Calculated properties

## SiH<sub>4</sub>* + Cl* → SiH<sub>3</sub>* + HCl* on Mo(110)
optB88-vdW//rev-vdW-DF2 results
remark: not checked against measurements
surface reaction energy ΔE, each adsorbate in its own cell: 2.10 eV

## cyclo[C(CC)CCCCHCH]* → CCHCHC(CC)CC* on Ru(10-11)
rev-vdW-DF2 results
remark: not checked against measurements
surface reaction energy ΔE, each adsorbate in its own cell: -0.80 eV